Crystal	Case	Functional	Remark	CBM at K vs. vacuum (top surface) [eV]	CBM weight on layer 1 from the bottom [%]	CBM weight on layer 2 from the bottom [%]	CBM weight on layer 3 from the bottom [%]	CBM weight on layer 4 from the bottom [%]	CBM weight on layer 5 from the bottom [%]
5-layer stack of MoS2 in AbA BcB AbA BcB CaC stacking	sites lettered from the bottom, anions in capitals	HSE06 on r2SCAN+rVV10 geometries	not checked against measurements	-4.320	0.00	0.00	100	0.00	0.00